Calculated properties

Formula, Space group, Method, DOS within ~0.4 eV of E_F [states/eV per atom]
Y2Pd12BiP, I4/mmm, DFT-r2SCAN, 0.452